DFT results

1. low-density amorphous structure of InGaZnO4 at 5.53 grams per cubic centimetre, O atom (bonded to 1 Ga and 2 Zn; 3.06 Å from the defect) at an O vacancy (charge 0; the missing O was bonded to 1 In, 1 Ga and 1 Zn; nearest metals Zn at 1.4 Å, Ga at 1.7 Å, In at 1.9 Å, Zn at 2.8 Å and Zn at 3.4 Å): LAK on r2SCAN geometries (remark: such values missed their lab check; a learned potential made the glass) ¹⁷O quadrupolar coupling constant C_Q 4.23 MHz